compound & space group & case & method & remark & total (electronic + ionic) dielectric constant \\
\hline
SrSiAsP & I212121 & - & r2SCAN & - & 16.6 \\
LaY3Pd4O10 & Pm & - & PBEsol & - & 19.0 \\
AsClSr$_{2}$ & R$\bar{3}$m & ε$_{biax}$ = +3% in the (0001) plane & PBEsol & - & 16.5 \\
AsAu$_{2}$InS$_{4}$ & P1 & - & PBEsol & - & 13.7 \\
Y4N2O3 & C2/m & - & PBEsol & - & 20.0 \\
RbMgSb & P4/nmm & at 0.5 GPa & PBEsol & doubtful & 12.0 \\
ordered Mg$_{0.2}$Cd$_{0.8}$S$_{0.4}$Se$_{0.6}$ & Imm2 & ε$_{biax}$ = -1.5% in the (001) plane & r2SCAN & - & 8.9 \\
rubidium yttrium indium sulfide RbY$_{2}$InS$_{4}$ & P$\bar{6}$m2 & ε$_{biax}$ = +1% in the (11$\bar{2}$0) plane & PBEsol & - & 18.1 \\
ordered Mg$_{0.25}$Cd$_{0.25}$Hg$_{0.25}$Zn$_{0.25}$Se & Pm & - & PBEsol & doubtful & 12.5 \\
Be$_{4}$OSe$_{3}$ & P$\bar{4}$3m & - & PBEsol & - & 9.8 \\
barium strontium oxide Ba$_{2}$SrO$_{3}$ & Cmcm & - & r2SCAN & - & 19.7 \\
SrClBr & P21/m & - & r2SCAN & - & 5.8 \\